formula & space group & theory & remark & formation energy [eV atom⁻¹] \\
\hline
monoclinic NaK$_{2}$Rb$_{2}$F$_{5}$ & C2/m, monoclinic & rMS-RPBEl & doubtful: it includes the strain energy of another functional's geometry & -2.49 \\
rhombohedral LaPtCu$_{2}$ & R3m, rhombohedral & PBEsol & - & -0.45 \\
Zr6Zn2AlIn3 & I4mm & HSE06 & - & -0.36 \\
tetragonal CaYPd$_{2}$ & P4/mmm, tetragonal & PET-OMat-S (machine-learned potential) & - & -0.81 \\
triclinic CuHg$_{2}$GaTeS$_{3}$ & P1, triclinic & MACE-MPA-0 (machine-learned potential) & - & -0.31 \\
tetragonal CdGa$_{2}$Se$_{4}$ & P$\bar{4}$2m, tetragonal & PET-OMAD-S+D3(BJ) (machine-learned potential) & - & -0.52 \\
tetragonal VNi & P4/mmm, tetragonal & PBEsol & - & -0.21 \\
orthorhombic NbW$_{3}$Si$_{8}$ & Pmmm, orthorhombic & AM05 & - & -0.54 \\
monoclinic Au$_{2}$ZnSiS$_{2}$Se$_{2}$ & C2, monoclinic & r²SCAN & - & -0.36 \\
Cs2Ga2Br5Cl & P1 & LDA & doubtful: it includes the strain energy of another functional's geometry & -1.52 \\
hexagonal PtCuAl$_{2}$ & P$\bar{6}$m2, hexagonal & vdW-DF2 & doubtful: it includes the strain energy of another functional's geometry & -0.36 \\
hexagonal VIr$_{3}$ & P6$_{3}$/mmc, hexagonal & LDA & doubtful: it includes the strain energy of another functional's geometry & -0.52 \\
rhombohedral LuZnPO & R$\bar{3}$m, rhombohedral & r2SCAN-L & doubtful: it includes the strain energy of another functional's geometry & -1.97 \\
tetragonal NbCoRuSi$_{2}$ & I$\bar{4}$m2, tetragonal & PET-OMat-S (machine-learned potential) & - & -0.46 \\
orthorhombic BeCd$_{4}$S$_{2}$Se$_{3}$ & Imm2, orthorhombic & PBEsol & - & -0.60 \\
hexagonal MoPtSe$_{4}$ & P$\bar{6}$m2, hexagonal & LDA & - & -0.30 \\